Task: estimate the r2SCAN shifted to the HSE06 gap result for Al2GeS (I-42d).
Answer: index of refraction at 589 nm for light polarized perpendicular to the c-axis 3.33 and nc(589 nm) 3.44

Q: What does r2SCAN+rVV10 shifted to the HSE06 gap give for Ba2NpS6 (P42/nmc)?
A: The index of refraction at 589 nm for light polarized perpendicular to the c-axis is 2.82 and the nc(589 nm) is 2.58.

Q: What does r2SCAN shifted to the HSE06 gap give for zinc phosphate (P-1)?
A: The principal index of refraction at λ = 589 nm with vibration direction 27° from c is 1.69, the real part of the refractive index at 589 nm with the electric field 33° off the b axis is 1.72 and the real part of the refractive index at 589 nm with the electric field 59° off the b axis is 1.73.

Task: estimate the r2SCAN+U shifted to the HSE06 gap result for CoCu2Rb3F9 (Cm).
Answer: principal index of refraction at λ = 589 nm with vibration direction 20° from c 1.65, nb(589 nm) 1.66 and refractive index at 589 nm in a direction 19° from the a axis 1.66

Task: estimate the r2SCAN+U shifted to the HSE06 gap result for CaFeSiO4·H2O (Cc).
Answer: refractive index at 589 nm in a direction 30° from the a axis 1.70, nb(589 nm) 1.71 and principal index of refraction at λ = 589 nm with vibration direction 43° from c 1.71

Task: estimate the r2SCAN shifted to the HSE06 gap result for SnPdS (Pca21).
Answer: index of refraction for a-polarized light (589 nm) 4.85, nb(589 nm) 5.31 and nc(589 nm) 4.82

Task: estimate the r2SCAN+U+rVV10 shifted to the HSE06 gap result for MnCuTlCl6 (C2).
Answer: principal index of refraction at λ = 589 nm with vibration direction 21° from c 1.68, refractive index at 589 nm in a direction 16° from the a axis 1.90 and nb(589 nm) 2.23

Q: What does r2SCAN+rVV10 shifted to the HSE06 gap give for LiNaK2Se2 (Ibam)?
A: The index of refraction for a-polarized light (589 nm) is 2.03, the nb(589 nm) is 2.05 and the nc(589 nm) is 2.02.

Q: What does r2SCAN shifted to the HSE06 gap give for Mg3CaSi3O10 (P-1)?
A: The principal index of refraction at λ = 589 nm with vibration direction 21° from c is 1.67, the refractive index at 589 nm in a direction 29° from the a axis is 1.67 and the real part of the refractive index at 589 nm with the electric field 47° off the b axis is 1.68.

Q: What does r2SCAN shifted to the HSE06 gap give for MgCuF5 (P21/c)?
A: The index of refraction at 589 nm approximately perpendicular to the bc-plane is 1.67, the nb(589 nm) is 1.70 and the principal index of refraction at λ = 589 nm with vibration direction 3° from c is 1.75.

Task: estimate the r2SCAN shifted to the HSE06 gap + spin-orbit coupling result for Pd3NiTl2Se6 (P-3m1).
Answer: index of refraction at 589 nm for light polarized perpendicular to the c-axis 4.04 and nc(589 nm) 3.80

Q: What does r2SCAN shifted to the HSE06 gap give for Bi2Gd3O8 (Cm)?
A: The nb(589 nm) is 1.73, the principal index of refraction at λ = 589 nm with vibration direction 42° from c is 2.11 and the refractive index at 589 nm in a direction 11° from the a axis is 2.38.